rhombohedral Y2Co17, transition: Curie; PBE force theorem; Curie–Weiss temperature from the magnetic force theorem: 1506 K; width of the magnon spectrum from force-theorem calculations: 684 meV; Dsw (magnetic force theorem): 756 meV Å²